Formula & Symmetry & System & Functional & Remark & Result \\
\hline
organosilicate glass (SiCOH) with 25% of the bridging O atoms replaced by CH2 (Si32C16O48H32 supercell) & - & one He atom, one cell's bottleneck, 8 Si/2 C/6 O ring, center 2.17 Å from nearest pristine-glass atom, min. contact 2.20 Å (He–H) & r2SCAN+rVV10 & the glass is a bond-switching model & diffusion jump length λ 5.9 Å; maximum host-atom displacement between the endpoints of the migration step 0.0 Å; ΔE‡ for that one hop from the shallower to the deeper site (coarser settings) 0.23 eV; single-hop migration barrier from the deeper site (coarser settings) 0.23 eV \\
the reaction CH3* + O* → CH2* + OH* on Ni(111) & - & - & harmonic transition-state theory on optB88-vdW//rev-vdW-DF2 & the same calculation in rev-vdW-DF2 missed its lab check on barriers & common logarithm of the rate constant of the forward reaction in s⁻¹ per site, at 200 °C and unit coverages 0.0; common logarithm of the rate constant of the forward reaction in s⁻¹ per site, at 300 °C and unit coverages 2.2; common logarithm of the rate constant of the forward reaction in s⁻¹ per site, at 400 °C and unit coverages 3.9; log10 of the reverse rate constant in s⁻¹ at 300 °C, per site at unit coverages 4.1 \\
a-InGaZnO (In:Ga:Zn = 2:1:1) & - & Zn atom (bonded to 4 O; 3.13 Å from the defect) at an O vacancy holding two H (charge +2; as one H on metal and a hydroxyl; the missing O was bonded to 2 Ga and 1 Zn; nearest metals Ga at 1.8 Å, Ga at 1.9 Å, Zn at 2.1 Å, Ga at 2.5 Å and Ga at 3.7 Å) & LAK on r2SCAN geometries & such values missed their lab check; a learned potential made the glass & ⁶⁷Zn quadrupolar coupling constant C_Q -28.3 MHz \\
amorphous Si3N4 with 4.3 NH2 and 4.3 NH per nm² & - & reaction N-H* + MoF6 → N-MoF5* + HF, 1.16 nm² cell, gas at 10 Pa & transition-state theory on optB88-vdW//r2SCAN+rVV10 & r2SCAN+rVV10 missed its lab check on sticking probabilities; a lower path may exist; its edge-sharing tetrahedra may be unusually reactive; one patch of a glass that a learned potential made; the slab has a lower form & log10(net TOF / s⁻¹) at 150 °C, without competing reactions 4.1; log10(net TOF / s⁻¹) at 250 °C, without competing reactions 3.3; log10(net TOF / s⁻¹) at 350 °C, without competing reactions 2.6; log10(net TOF / s⁻¹) at 450 °C, without competing reactions 2.1 \\
a-HfO2 with a surface OH coverage of 6.7 per nm² & - & reaction [C4H9S]* + Hf(NEtMe)4 → NEtMe* + [C4H9S]Hf(NEtMe)3 (Hf(NEtMe)4 = tetrakis(ethylmethylamido)hafnium) at a full inhibitor layer of butanethiol (bound by BuSH + OH* → C4H9S* + H2O; 3.3 per nm²), less one molecule per cell,, 1.19 nm² supercell, gas pressure 10 Pa & transition-state theory on ωB97M-V//r2SCAN+rVV10 & not checked against measurements; an unconfirmed saddle; one patch of a glass that a learned potential made; the separated products may be too high; with estimated vibrations & log10(net TOF / s⁻¹) at 150 °C, without competing reactions -15.3; log10(net TOF / s⁻¹) at 250 °C, without competing reactions -12.0; log10(net TOF / s⁻¹) at 350 °C, without competing reactions -9.8 \\
α-AlF3 & R-3c & Si on Al's site, in the growth that favours it most, with chemical potentials relative to the elements of 0 eV for Si and -2.8 eV for Al & r2SCAN with HSE06 band edges & not checked against measurements & defect formation energy ΔHD,q (q = +1, EF = EV) -5.58 eV; defect formation energy ΔHD,q (q = 0, EF = EV) 3.82 eV; defect formation energy ΔHD,q (q = -1, EF = EV) 12.01 eV; formation energy with the Fermi level at midgap -0.32 eV \\
copper & Fm-3m & substitutional-interstitial Rh-C pair (Rh on the Cu site), 108-atom host supercell & RPBE on rescaled r2SCAN geometries & not checked against measurements; only an order of magnitude, with no vibrational entropy & equilibrium log₁₀[c_pair/(c1 c2)] in dilute solution at 100 °C (c1 and c2 for unpaired atoms, all concentrations per host atom) 8.2; equilibrium log₁₀[c_pair/(c1 c2)] in dilute solution at 400 °C (c1 and c2 for unpaired atoms, all concentrations per host atom) 4.9 \\
intermediate in the aqueous cleavage of the Si-O bond of Si(CH3)3-OSi(OH)3 (a cluster model of a silylated oxide or low-k film) by water (helped by ethylenediamine) & - & 3 further explicit waters, etchant at 1 mol/L, associative path; at this point: adduct & B3LYP-D4/C-PCM & - & length of the Si–O bond to the leaving group 1.942 Å \\